Computed values

| compound | case | functional | remark | result |
|---|---|---|---|---|
| monoclinic zirconium(IV) oxide | point defect Ni$_{Zr}$, μ$_{tot}$(q = 0) = 2 μB, μ$_{tot}$(q = -1) = 1 μB | r²SCAN | the same atoms are lower as another defect; the spin is unsure; from an extrapolated curve; such barriers missed their lab check, and real ones can be far lower | Marcus activation energy for electron capture by the defect in charge state 0 2.07 eV |
| clean Si(001)-2×1, with its top two layers of Ge | neutral Bi atom on Si's site, 2.36 nm² cell | HSE06-D3(BJ)//r²SCAN+rVV10 | r2SCAN+rVV10 missed its lab check; includes a rearrangement of the surface; its electronic state is in doubt; may include the trapping of the dopant's carrier; the reference's carrier lies at the surface, so it depends on that one's depth | segregation energy from layer 9 to layer 3 (beneath a dimer row), negative if favorable -0.53 eV |